First-principles data

[MS0] Ba10Sr5O13Br2 in C2/m, close pair (remark: doubtful: it includes the strain energy of another functional's geometry): interaction energy of the pair (negative for attraction) = -0.496 eV
[DFT-PBEsol] orthorhombic V11Mo in Immm, #71: bulk modulus = 204 GPa